We ran DFT (PBEsol) on tetragonal Mg2Hf2Zr (space group I4/mmm) and found that its heat of formation is 0.03 eV/atom.
When monoclinic Hg3In3As2PSe3 (space group Cm) ((010) in-plane biaxial strain of +3%) is calculated with r2SCAN+D3(BJ)-ATM, the volume is 29.1 Å^3/atom.
We ran PET-MAD-S 1.6 (machine-learned potential) on CaHg2Zn2Te5 (space group R3m) and found that its volume is 34.1 Å^3/atom.
When cubic NaSrP (space group F-43m) is calculated with MS2, the calculated bandgap is 2.04 eV.
When B2 RuAl (space group Pm-3m) (-0.5% biaxial strain in the (110) plane) is calculated with vdW-DF-cx, the average DOS within approximately ±0.2 eV of the Fermi level is 0.796 states/eV per atom, the mean magnitude of the group velocity on the Fermi surface is 5.548 10⁵ m/s, the strain energy per atom is 0.851 meV/atom and the mean biaxial stress (tension positive) is -2.070 GPa.
When trigonal SnGeTiO6 (space group P312) (same cell size and shape as SnGeSiO6) is calculated with hybrid DFT (HSE06), the mean distance to the closest neighbouring atom is 1.868 Å and the mean distance d_avg of the 6 nearest atoms from the Ti site is 1.892 Å.
We ran rMS-RPBEl on tetragonal Hf2As (space group I4/mmm) and found that its heat of formation is -0.59 eV/atom.
When trigonal TlMgAlCl6 (space group P312) is calculated with PET-OMat-S (machine-learned potential), the heat of formation is -1.72 eV/atom.
When monoclinic MgTe (space group Cm) is calculated with DFT (r2SCAN), the highest phonon frequency at q = 0 for the cell used in the calculation is 278.8 cm-1.
We ran DFT (r2SCAN) on orthorhombic Zn3HgS4 (space group Cmmm) (remark: without LO-TO splitting) and found that its highest-frequency Γ mode without LO–TO splitting is 320 cm-1.
We ran DFT (r2SCAN) on orthorhombic BaZnO2 (space group Cmcm) and found that its εs is 17.1.
We ran rVV10 on monoclinic Ti3S5Se (space group Cm) (same cell size and shape as Hf3S5Se) and found that its lowest Γ-point phonon frequency excluding acoustic modes (imaginary reported as negative) is -84.13 cm-1.
When monoclinic Na4GaI3Cl2 (space group Cm) is calculated with PET-MAD-S 1.6 (machine-learned potential), the volume is 29.5 Å^3/atom.
When rhombohedral Mg2In3GaO8 (space group R-3m) is calculated with EV93, the hole conductivity effective mass (directional harmonic mean) is 1.461 m_e.
We ran PET-OMat-S (machine-learned potential) on NaLiCa2AsP (space group Pmm2) (1 + 1 superlattice) and found that its heat of formation is -0.89 eV/atom.
We ran DFT (PBEsol) on triclinic Au2AlAsS4 (space group P1) and found that its effective mass of electrons is 1.50 m_e.